{"formula": "reaction MoO2Br2(g) + 5 SiH2I2(g) → MoSi2(s) + SiBr2(g) + 2 SiO(g) + 5/2 H2(g) + 5 HI(g) + 5 I(g)", "xc": "r2SCAN+rVV10//rev-vdW-DF2", "remark": "this method missed its lab check, putting depositions too far uphill", "electronic energy change of the reaction, ΔE [eV]": 14.67, "Gibbs reaction energy at 200 °C, all gases at 1 bar each [eV]": 9.16, "Gibbs reaction energy at 300 °C, all gases at 1 bar each [eV]": 8.08, "Gibbs reaction energy at 400 °C, all gases at 1 bar each [eV]": 7.01}
{"formula": "IrSi", "sg": "No. 62", "case": "freestanding 1.26-nm-thick (001)-oriented thin film, atomic layers: 16, termination: Si on Ir (both faces), unrelaxed first interlayer spacing: 0.89 Å, temperature: 300 K, current direction: [010]", "xc": "r²SCAN", "remark": "not checked against measurements", "ballistic conductance per width G/W at -0.2 eV relative to the Fermi level [G₀/nm]": 10.1, "ballistic conductance per width G/W at -0.1 eV relative to the Fermi level [G₀/nm]": 9.72, "ballistic conductance per width G/W at +0.1 eV relative to the Fermi level [G₀/nm]": 11.8, "ballistic conductance per width G/W at +0.2 eV relative to the Fermi level [G₀/nm]": 11.7}